First-principles data

Cu2Cd5InS8 [P-42m]; r²SCAN; computed band gap: 0.0 eV